Computed values

According to PBEsol ΔSCF on r2SCAN+rVV10 geometries, a Br atom (bonded to 3 Ir of the surface; Br-surface Ir 2.60 to 2.62 Å) of reacted SiBr4 (split into Br2Si (on Ir and O) and 2 × Br (on Ir)) on p(2×2)-O/Ir(111) (0.25 ML, fcc hollow) (coverage 0.98 per nm²) (remark: its lab check passed, but had no case like this; other products may be lower) has a core-level Br 3d5/2 binding energy (from the Fermi level, calibrated to one measured line) of 69.14 eV.
At the r²SCAN level, an H atom (neighbours In at 1.89 Å (which has 5 O), In at 1.97 Å (4 O); nearest O at 2.87 and 2.93 Å) at an O vacancy holding one H (charge +1; as H on metal; the missing O was bonded to 3 In and 1 Ga; nearest metals In at 2.1 Å, In at 2.1 Å, Ga at 2.4 Å, In at 2.6 Å and In at 3.6 Å) in amorphous In-Ga oxide (In:Ga = 3:1) (remark: such values missed their lab check, which had only other elements; a learned potential made the glass) shows a quadrupole coupling C_Q of ²H of 0.057 MHz and a field-gradient asymmetry η of 0.23.
At the r2SCAN+rVV10 level, a neutral S atom on C's site in clean diamond(001)-2×1 (1.01 nm² cell) (remark: a carrier lies partly on the slab's underside; a structure isn't fully relaxed; its electronic state is in doubt; the reference's carrier lies at the surface, so it depends on that one's depth) shows a mean length of the S atom's bonds to the host (in the second atomic layer) of 1.72 Å.
According to r2SCAN on HSE06 geometries, Nb on Zr's site next to a vacancy of O in monoclinic ZrO2 [P21/c] (charge -2, spin 1/2, on the O site with 4 Zr at a mean 2.21 Å, about C1 symmetry, nucleus: Zr with 7 O at 2.05 to 2.28 Å, 3.47 Å from the atom with the most spin) (remark: hardly checked against measurements for such a metal; the isotropic part is numerically unsure by about 3 MHz; the isotropic part lacks core polarization; in a test radical the isotropic part was over 25% off the all-electron value) has an isotropic ⁹¹Zr hyperfine coupling a of -8.27 MHz.
According to B3LYP-D4/C-PCM with no outer waters, [GeCl2(H2O)] dissolved in water (trigonal pyramidal, singlet) has a bond length from Ge to Cl of 2.308 Å and a bond length from Ge to water of 2.188 Å.
At the r2SCAN on HSE06 geometries level, a germanium substitutional on aluminum next to a silicon substitutional on aluminum in wurtzite AlN [P6_3mc] (charge -1, spin 1/2, about Cs symmetry, nucleus: N with 1 Si at 1.68 Å and 2 Al at 1.84 Å, 2.62 Å from the atom with the most spin) (remark: this charge is never the stable one) shows a quadrupole coupling eQVzz/h of ¹⁴N of 0.97 MHz and a net spin on the atom (in its Voronoi cell) of 0.084 electrons.
According to rev-vdW-DF2, the reaction Al(Me-amd)(CH3)* → Al(Me-amd)* + CH3* on Al-terminated NiAl(100) (Me-amd: N,N'-dimethylacetamidinate) (remark: the barrier may be too low, as DFT didn't follow the whole path) has a Al-C distance in the transition state (breaking bond) of 2.56 Å, a magnitude of the transition state's imaginary frequency (rigid slab) of 116 cm-1, a net Bader charge on the adsorbate in the transition state of -2.62 e and a zero-point correction to the forward barrier of -0.04 eV.
According to LC-ωPBE-D3(BJ)/SMD//B3LYP-D4, F⁻-induced Si–Ge bond scission in the SiGe model cluster Si(OH)3-Ge(GeH3)3 in water (3 further explicit waters, etchant at 1 mol/L, associative path) (remark: this method missed its lab check; the change with temperature is unreliable; ωB97M-V's barriers for Ge and SiGe are far above those from measured etch rates) has a log10 of the Eyring rate per bond in s⁻¹ (80 °C, 1 mol/L of etchant) of 4.0.
At the r2SCAN on r2SCAN+rVV10 geometries level, a C atom (in CH3; bonded to 3 H, and to Zn of the surface; one of 2 alike) of the adsorbed product of the step AlMe2* → AlMe* + Me* (earlier: AlMe3 monomer dissociates at its bond to Me) on clean (10-10) surface of wurtzite ZnO (coverage 0.75 per nm²) (remark: the product may have lower forms) shows a Bader charge of C (ground state) of -0.38 e, a Bader charge of C (with the core hole, counting its charge) of -1.17 e, an adsorbate's gain of Bader electrons with the core hole (which overstates the charge transfer) of 0.41 and a range of the initial-state C 1s shifts over the like atoms (highest less lowest) of 0.18 eV.
At the PBEsol on HSE06 geometries level, silicon on the carbon site next to a titanium substitutional on silicon in 4H-SiC (4H polytype, charge +1, spin 1/2, on the quasi-cubic site of C and the quasi-cubic site of Si, about C3v symmetry, nucleus: Ti with 4 C at 1.97 to 2.16 Å and 4 Si at 2.49 to 2.57 Å, part of the defect, 2.49 Å from the atom with the most spin) (remark: not checked against measurements) shows a quadrupole coupling eQVzz/h of ⁴⁷Ti of 25.5 MHz.
At the RPBE + transition-state theory with r2SCAN vibrations level, WSi2 [I4/mmm] (stoichiometric crystal) (remark: the same calculation in r2SCAN missed its lab check on diffusion in compounds; a lower path may exist; may not be converged with the cell's size) shows a Arrhenius activation energy at 300 °C of the net-transport (not tracer) diffusivity of whole formula units (along c) of 7.90 eV, a log10 of the net-transport (not tracer) diffusivity of whole formula units in cm²/s at 100 °C (along c) of -104.2, a log10 of the net-transport (not tracer) diffusivity of whole formula units in cm²/s at 300 °C (along c) of -67.0 and a log10 of the net-transport (not tracer) diffusivity of whole formula units in cm²/s at 400 °C (along c) of -56.6.
According to rev-vdW-DF2, SiH2Cl2 on CH2CHCH2-covered, Si-terminated NiSi2(111) (CH2CHCH2 coverage 5.2 nm⁻²) (1.15 nm² cell) (remark: the surface itself rearranges; the layer has a lower arrangement that the search missed; the search may have missed a lower arrangement of the layer) has a net Bader charge on the adsorbate of 0.00 e, a work function change on adsorption of -0.07 eV and a highest harmonic wavenumber of the adsorbate of 2215 cm-1.